Simulation summary

| Formula | Space group | Case | Functional | Remark | Result |
|---|---|---|---|---|---|
| intermetallic TaVTi4Ga2 | I4/mmm | (001) in-plane biaxial strain of +1% | PBEsol+DMFT | - | largest lasting moment of a d shell in the paramagnet 1.372 μB; largest instantaneous moment of a d shell 2.244 μB; mass enhancement of the quasiparticles 1.716 |
| intermetallic Sc3Ag2Zn3 | P-62m | - | LDA | - | density of states within about 0.2 eV of the Fermi level 0.913 states/eV per atom |
| zinc platinum hydride ZnPtH6 | R-3 | - | SevenNet-l3i5 (machine-learned potential) | - | shear modulus (Hill average) 15.70 GPa; Young's modulus (Hill average) 40.53 GPa; elastic constant C11 49.46 GPa; elastic constant C12 13.93 GPa; elastic constant C13 27.97 GPa; elastic constant C33 60.79 GPa |
| intermetallic HfCu2 | P6/mmm | (0001) in-plane biaxial strain of +2.25% | HSE06 | - | volume 15.7 Å³/atom |
| intermetallic CdSm2Y | P4mm | - | PET-OMat-S (machine-learned potential) | without LO-TO splitting | highest zone-center phonon frequency 121 cm-1 |
| Zn5S2SeTe2 | R3m | - | GW (G0W0@PBEsol) | - | calculated band gap 1.20 eV |
| manganese gallium germanide MnGaGe | P4/nmm | +1.5% shear deformation between [110] and [001] | r²SCAN | - | mean distance to the nearest neighbour 2.523 Å; shortest distance from Mn to its first shell of neighbours 2.597 Å; longest distance from Mn to its first shell of neighbours 2.839 Å |
| In2Ga3NAs4 | R3m | - | r²SCAN | - | density 5.608 g/cm³; mean distance to the nearest neighbour 2.343 Å; lattice constant a 3.975 Å; lattice constant c 48.84 Å; mean distance from the N site to its 4 nearest neighbours 2.257 Å |
| intermetallic NbPt | Amm2 | +0.5% [001] uniaxial strain | PET-MAD-S 1.6 (machine-learned potential) | without LO-TO splitting | highest zone-center phonon frequency 214 cm-1 |
| intermetallic Co2PtNi | I4/mmm | - | AM05 | - | density of states within about 0.2 eV of the Fermi level 1.159 states/eV per atom; mean Fermi velocity 2.954 10⁵ m/s; spin polarisation near the Fermi level -69.59 %; largest spin moment on one atom 1.774 μB |
| chalcopyrite Ga0.5Al0.5N | - | - | HSE06 | doubtful: it includes the strain energy of another functional's geometry | energy relative to the P-4m2 structure -2.17 meV/atom |
| CsIrSe2 | R-3m | - | SevenNet-l3i5 (machine-learned potential) | - | bulk modulus 62 GPa |